First-principles data

1. TaPtSe4 in P2/m, at 2 GPa: rev-vdW-DF2 average volume per atom 21 Å3/atom